Calculations on the (101) Rb₄SSe surface (space group P4/mmm, No. 123) (13.5 Å film) with HSE06 yield an electron affinity of 0.93 eV.

Calculations on the (11-20) surface of Li4CaSb2 (space group R-3m) (9.3 Å film) with r2SCAN yield an electron affinity of 2.64 eV.

With WC, we obtain for the (101̄0) SrSn₂Se₃ surface (space group P3̄m1, No. 164) (7.4 Å film) an electron affinity of 4.44 eV.

With LDA, we obtain for the (010) surface of GaAl2Sb3 (space group Cc) (6.5 Å film) an electron affinity of 4.95 eV.

With MS-PBEl, we obtain for the (001) Pb₄CdS₅ surface (space group I4/m, No. 87) (8.8 Å film) an electron affinity of 3.14 eV.

With r²SCAN+D3(BJ)-ATM, we obtain for the (100) Sr₅S₄Se surface (space group C2/m, No. 12) (18.4 Å film) an electron affinity of 2.30 eV.

Calculations on the (001) surface of Na2TiO3 (space group C2/c) (7.5 Å film) with LAK yield an electron affinity of 1.46 eV.

Calculations on the (112̄0) CoAs₂O₆ surface (space group P3̄1m, No. 162) (4.8 Å film) with r2SCAN (remark: not the ground state) yield an electron affinity of 5.65 eV.

With r²SCAN+D3(BJ), we obtain for a nanosheet of VTe₂ (vanadium ditelluride) (space group R3m, No. 160) (3 layers) (remark: doubtful) an electron affinity of 5.04 eV.

With r2SCAN, we obtain for the (100) surface of Fr2PtH2 (space group I4/mmm) (8.8 Å film) an electron affinity of 1.22 eV.

With PBEsol, we obtain for the (0001) Cs₂ThI₆ surface (space group P3̄m1, No. 164) (6.8 Å film) an electron affinity of 2.67 eV.

Calculations on the (010) surface of K2SrZn2S4 (space group C2/m) (8.0 Å film) with HSE06 yield an electron affinity of 2.50 eV.

Calculations on the (010) surface of Si5CGe4 (space group Cm) (3.7 Å film) with HSE06 yield an electron affinity of 4.20 eV.

With HSE06, we obtain for the (100) In₂Ga₂S₅Se surface (space group C2, No. 5) (4.6 Å film) an electron affinity of 4.93 eV.

As measured, HfO2 (phase not stated) has an electron affinity of 2.5 eV. With r2SCAN, we obtain for the (001) surface of HfO2 (space group Pbcn) (10.4 Å film) an electron affinity of 2.69 eV.

Experiment gives TiO2 (phase not stated) an electron affinity of 4 eV. With SCAN, we obtain for the (010) brookite titania surface (space group Pbca, No. 61) (4.6 Å film) an electron affinity of 4.69 eV.

With HSEsol+SOC, we obtain for the (100) SiSn surface (space group Pmna, No. 53) (4.2 Å film, hydrogen-capped) (remark: doubtful: this k-mesh is coarse for a metal) an electron affinity of 3.08 eV.

Calculations on the (110) Cs₂Sb surface (space group Pnma, No. 62) (8.8 Å film) with HSE06 yield an electron affinity of 1.25 eV.

Calculations on a sheet of MgV2Cl6 (space group C2/m) (1 layer) with rVV10 (remark: not the ground state) yield an electron affinity of 3.41 eV.

Calculations on the (100) surface of In2Ga3P4As (space group Imm2) (4.0 Å film) with HSE06 yield an electron affinity of 3.52 eV.

With vdW-DF2, we obtain for the (11-20) surface of BeHgZn2S4 (space group R3m) (7.5 Å film) an electron affinity of 4.52 eV.

With PBEsol, we obtain for the (112̄0) Mg₂Pb₂SnS₅ surface (space group R3̄m, No. 166) (5.9 Å film) an electron affinity of 3.83 eV.

With LDA, we obtain for the (101̄0) K₂Pb₂Ge₂O₇ surface (space group P3̄, No. 147) (10.0 Å film) an electron affinity of 2.56 eV.

With SG4, we obtain for the (101) surface of LaAgF4 (space group P4/mmm) (9.9 Å film) an electron affinity of 3.20 eV.

With r²SCAN+D3(BJ), we obtain for a nanosheet of Mg₂Al₂S₂Se₃ (space group P3̄m1, No. 164) (2 layers) an electron affinity of 2.96 eV.

Calculations on a sheet of BiIn2Sb3Te9 (space group Cm) (2 layers) with vdW-DF-C09 yield an electron affinity of 4.79 eV.

Calculations on the (010) surface of SrGaTaO5 (space group C2/c) (9.2 Å film) with PBEsol yield an electron affinity of 4.27 eV.

Calculations on a sheet of W3MoS8 (space group Pm) (1 layer) with r²SCAN+D3(BJ) yield an electron affinity of 4.07 eV.

With rVV10, we obtain for a nanosheet of AgInP₂Se₆ (space group P3̄1c, No. 163) (4 layers) an electron affinity of 5.15 eV.

With r2SCAN, we obtain for the (101̄0) NaLuSe₂ surface (space group R3̄m, No. 166) (10.4 Å film) an electron affinity of 4.23 eV.

With vdW-DF-cx, we obtain for the (10-10) surface of Mg3N2 (space group P63/mmc) (12.0 Å film) an electron affinity of 3.16 eV.

With LDA, we obtain for the (112̄0) InAl₃PAs₃ surface (space group R3m, No. 160) (4.1 Å film) an electron affinity of 3.76 eV.